DFT results

HfPbGe₂O₈ (C2/m), constrained to the HfSnGe₂O₈ lattice
functional: r2SCAN meta-GGA
average nearest-neighbor distance: 1.905 angstrom
⟨dNN⟩ (Pb site, 6-fold coordination): 2.119 angstrom

InAlPAs (Pmm2), +3% biaxial strain in the (001) plane, other dimensions held
functional: r2SCAN meta-GGA
average nearest-neighbor distance: 2.506 angstrom
shortest P–neighbor distance in the first coordination shell: 2.455 angstrom
maximum first-shell P–neighbour separation r_max: 2.603 angstrom

MgCd₃Se₃Te (P3m1), constrained to the MgZn₃Se₃Te lattice
functional: r2SCAN meta-GGA
average nearest-neighbor distance: 2.508 angstrom
⟨dNN⟩ (Cd site, 4-fold coordination): 2.569 angstrom

CrMo₃Ru₂ (R3̄m), (112̄0)-plane biaxial strain: +2.4%, cell clamped out of plane
functional: r2SCAN meta-GGA
average nearest-neighbor distance: 2.648 angstrom
shortest Cr–neighbor distance in the first coordination shell: 2.509 angstrom
maximum first-shell Cr–neighbour separation r_max: 2.524 angstrom

ordered PbSe₀.₅Te₀.₅ (R3̄m), (0001)-plane biaxial strain: +3%, cell clamped out of plane
functional: r2SCAN meta-GGA
average nearest-neighbor distance: 3.224 angstrom
shortest Te–neighbor distance in the first coordination shell: 3.305 angstrom
maximum first-shell Te–neighbour separation r_max: 3.310 angstrom

Al₂CO (aluminum monoxycarbide) (I4̄2d), uniaxially strained by +2% along [100], zero transverse strain
functional: r2SCAN meta-GGA
average nearest-neighbor distance: 1.932 angstrom
shortest Al–neighbor distance in the first coordination shell: 1.918 angstrom
maximum first-shell Al–neighbour separation r_max: 1.982 angstrom

VMoF₆ (R3̄), uniaxially strained by +2.25% along [112̄0], zero transverse strain
functional: HSE06 hybrid DFT
average nearest-neighbor distance: 1.954 angstrom
shortest F–neighbor distance in the first coordination shell: 1.936 angstrom
maximum first-shell F–neighbour separation r_max: 2.052 angstrom

Fr₂BaCl₄ (I4/mmm), constrained to the Fr₂PbCl₄ lattice
functional: HSE06 hybrid DFT
average nearest-neighbor distance: 3.036 angstrom
⟨dNN⟩ (Ba site, 6-fold coordination): 2.901 angstrom

MnAu₂ (Immm), constrained to the MnPt₂ lattice
functional: r2SCAN meta-GGA
average nearest-neighbor distance: 2.716 angstrom
⟨dNN⟩ (Au site, 12-fold coordination): 2.782 angstrom

Ca4ScGa5O13 (I-4)
functional: r2SCAN meta-GGA
average nearest-neighbor distance: 1.934 angstrom
mean separation ⟨d⟩ between scandium and its 4 closest neighbors: 2.004 angstrom
mean separation ⟨d⟩ between gallium and its 4 closest neighbors: 1.838 angstrom

TiNi4Cu (F-43m), on the lattice of ScNi4Cu
functional: r2SCAN meta-GGA
average nearest-neighbor distance: 2.478 angstrom
⟨dNN⟩ (Ti site, 16-fold coordination): 2.786 angstrom

Mg₂TiO₄ (magnesium orthotitanate) (C2/m), constrained to the Mg₂HfO₄ lattice
functional: r2SCAN meta-GGA
average nearest-neighbor distance: 1.996 angstrom
⟨dNN⟩ (Ti site, 6-fold coordination): 2.052 angstrom

Pd2CuSn4 (R-3m), +3.6% shear strain between [0001] and [1-100]
functional: r2SCAN meta-GGA
average nearest-neighbor distance: 2.661 angstrom
shortest Pd–neighbor distance in the first coordination shell: 2.595 angstrom
maximum first-shell Pd–neighbour separation r_max: 2.860 angstrom

Mo₃Au₂ (I4/mmm), constrained to the Ta₃Au₂ lattice
functional: r2SCAN meta-GGA
average nearest-neighbor distance: 2.745 angstrom
⟨dNN⟩ (Mo site, 14-fold coordination): 2.986 angstrom

KTlSeS (Ima2), uniaxially strained by +2.25% along [010], zero transverse strain
functional: r2SCAN meta-GGA
average nearest-neighbor distance: 2.819 angstrom
shortest Tl–neighbor distance in the first coordination shell: 2.586 angstrom
maximum first-shell Tl–neighbour separation r_max: 2.690 angstrom

MgCN2 (R-3m), -3% uniaxial strain along [11-20], other dimensions held
functional: r2SCAN meta-GGA
average nearest-neighbor distance: 1.457 angstrom
shortest N–neighbor distance in the first coordination shell: 1.223 angstrom
maximum first-shell N–neighbour separation r_max: 1.223 angstrom

LaPt₂Zn₃ (P6/mmm), constrained to the SrPt₂Zn₃ lattice
functional: r2SCAN meta-GGA
average nearest-neighbor distance: 2.703 angstrom
⟨dNN⟩ (La site, 18-fold coordination): 3.379 angstrom

Co₃Si (P6₃/mmc), uniaxially strained by +2.4% along [0001], zero transverse strain
functional: r2SCAN meta-GGA
average nearest-neighbor distance: 2.441 angstrom
shortest Co–neighbor distance in the first coordination shell: 2.440 angstrom
maximum first-shell Co–neighbour separation r_max: 2.452 angstrom

In7P6Sb (R3m), +4.5% shear strain between [1-100] and [11-20]
functional: r2SCAN meta-GGA
average nearest-neighbor distance: 2.571 angstrom
shortest P–neighbor distance in the first coordination shell: 2.540 angstrom
maximum first-shell P–neighbour separation r_max: 2.600 angstrom

magnesium metasilicate ilmenite, shear strain of +2.25% between the [112̄0] and [0001] directions
functional: HSE06 hybrid DFT
average nearest-neighbor distance: 1.805 angstrom
shortest Si–neighbor distance in the first coordination shell: 1.761 angstrom
maximum first-shell Si–neighbour separation r_max: 1.832 angstrom

Ti₃Ir₂Si₃ (P6̄2m), constrained to the Ti₃Ir₂Ge₃ lattice
functional: DFT (PBEsol)
average nearest-neighbor distance: 2.529 angstrom
⟨dNN⟩ (Si site, 10-fold coordination): 2.724 angstrom

Ti₂Pt₂S₃Se₅ (Pm), uniaxially strained by +2.25% along [001], zero transverse strain
functional: rVV10
average nearest-neighbor distance: 2.503 angstrom
shortest S–neighbor distance in the first coordination shell: 2.448 angstrom
maximum first-shell S–neighbour separation r_max: 2.455 angstrom

Ti₃Mo₂Ni (P4/mmm), constrained to the Ti₃Mo₂Al lattice
functional: r2SCAN meta-GGA
average nearest-neighbor distance: 2.740 angstrom
⟨dNN⟩ (Ni site, 14-fold coordination): 2.915 angstrom

RbLaAu₂Br₆ (R3), constrained to the RbLaIn₂Br₆ lattice
functional: r2SCAN meta-GGA
average nearest-neighbor distance: 2.755 angstrom
⟨dNN⟩ (Au site, 6-fold coordination): 3.182 angstrom

Y₄Sn₂N (I4/mmm), constrained to the Y₄Ge₂N lattice
functional: r2SCAN meta-GGA
average nearest-neighbor distance: 2.540 angstrom
⟨dNN⟩ (Sn site, 9-fold coordination): 3.178 angstrom

K₂ScInI₄Br₂ (P1̄), constrained to the Rb₂ScInI₄Br₂ lattice
functional: r2SCAN meta-GGA
average nearest-neighbor distance: 2.964 angstrom
⟨dNN⟩ (K site, 7-fold coordination): 3.662 angstrom

Ti4C2SbAs (P-6m2), on the lattice of Sc4C2SbAs
functional: r2SCAN meta-GGA
average nearest-neighbor distance: 2.444 angstrom
⟨dNN⟩ (Ti site, 3-fold coordination): 2.259 angstrom

Y₃B₂ (R3̄m), constrained to the Y₃C₂ lattice
functional: r2SCAN+D3(BJ)
average nearest-neighbor distance: 2.534 angstrom
⟨dNN⟩ (B site, 6-fold coordination): 2.586 angstrom

HfZrPb (P4/nmm), on the lattice of HfZrSn
functional: r2SCAN meta-GGA
average nearest-neighbor distance: 2.946 angstrom
⟨dNN⟩ (Pb site, 9-fold coordination): 3.002 angstrom

Rb₂PdOSe (Imm2), shear strain of +3.6% between the [010] and [001] directions
functional: HSE06 hybrid DFT
average nearest-neighbor distance: 2.488 angstrom
shortest Pd–neighbor distance in the first coordination shell: 2.169 angstrom
maximum first-shell Pd–neighbour separation r_max: 2.403 angstrom

Be2Zn3CdSe2Te4 (C2), +2% uniaxial strain along [100], other dimensions held
functional: HSE06 hybrid DFT
average nearest-neighbor distance: 2.518 angstrom
shortest Be–neighbor distance in the first coordination shell: 2.371 angstrom
maximum first-shell Be–neighbour separation r_max: 2.486 angstrom

21R-SiC (R3m), +3.6% uniaxial strain along [1-100], other dimensions held
functional: r2SCAN meta-GGA
average nearest-neighbor distance: 1.896 angstrom
shortest Si–neighbor distance in the first coordination shell: 1.894 angstrom
maximum first-shell Si–neighbour separation r_max: 1.933 angstrom